First-principles data

## HgSbOSe (C2, #5)
WC results
formation enthalpy: -0.58 eV atom⁻¹